DFT results

A Si atom (bonded to 4 O at 1.60 to 1.63 Å; 1.1 Å into the amorphous SiO2 from the interface) in a stack of SiO2/Si(001) (model 3) was studied in PBEsol ΔSCF on HSE06 geometries (remark: atoms' shifts narrowly missed their lab check; one small model of the interface; the frozen core made Si's shifts 12% too large in test molecules; includes this model's interface dipole), where its core-level shift (CLS) of Si 2p from its mean binding energy at interior sites of the silicon layer equals 3.29 eV, its initial-state Si 2p core-level shift with respect to the average line position in the Si interior equals 1.44 eV and its ΔBE(Si 2p) from final-state screening (vs. silicon interior average) equals 1.85 eV.
The As primary knock-on atom (PKA) in As1 Ga1 [F-43m, No. 216] (E_PKA = 13.1 eV, single run, coordination 4 Ga, 144-atom box, 0 K, recoil angle ≈3° to [100] and 52° to a PKA-to-neighbor bond vector, impact parameter b = 1.9 Å for Ga 4.3 Å ahead) was studied in PBEsol on r²SCAN geometries (remark: not checked against measurements), where its stored energy of the relaxed damage equals 6.65 eV.
Within DD-r²SCAN, an O-site vacancy complexed with Hf-site In in monoclinic HfO2 [P21/c, No. 14] (on O bonded to 3 Hf at 2.08 Å on average, magnetization 0 μB per cell at charge -1 and 1 μB per cell at charge -2) (remark: the host also self-traps holes; such values missed their lab check) is found to have a spectral width of the emission at T = 0 K (h⁺ capture, initial q = -2) of 0.50 eV.
Within r²SCAN, a Rh vacancy in fcc Rh (remark: the same calculation in PBEsol missed its lab check) is found to have an isotropic elastic dipole (positive for lattice expansion) of -8.6 eV.
Interstitial Co in alpha-Al2O3 [R-3c] (net spin 2 μB at charge +1 and 1 μB at charge 0) was studied in DD-r²SCAN (remark: one charge is never the lowest (negative U)), where its transition level ε(0/+1) measured from the VBM equals 9.13 eV and its donor ionization energy (0/+1) equals 1.02 eV.
Within GGA-PBEsol, the band of the twist of CH2 bonded to two C (mixed with the wag of CH2 bonded to C and Si; one mode per cell) at the reacting site after the step O-H* + Si(nPr)(OMe)3 → O-Si(nPr)(OMe)2* + MeOH on α-cristobalite SiO2(101) with 4.9 single silanols per nm² (1.6 nm² cell) (remark: such values missed their lab check in r2SCAN+rVV10; the product may have lower forms) is found to have a harmonic vibrational wavenumber ν̃ of 1267 cm-1.
Within r²SCAN, an O vacancy in amorphous InGaZnO4 of low density (5.24 g/cm³) (168-atom sample no. 2) (remark: a learned potential made the glass; not checked against measurements) is found to have a long-range migration enthalpy E_m from the ground-state site, q = +2 of 1.40 eV.
the protolytic equilibrium [Sb(C6H4O2)(OH)(H2O)] ⇌ [Sb(C6H4O2)(OH)2]⁻ + H⁺ in aqueous medium (ligand, in any protonation state: catecholate) was studied in r²SCAN-D4/SMD//B3LYP-D4 with no outer waters and a literature proton hydration energy (remark: the same calculation in ωB97M-V/SMD missed its lab check; the method's mean absolute error on like measurements is 4.0 log units), where its pK_a at 25 °C equals 7.2.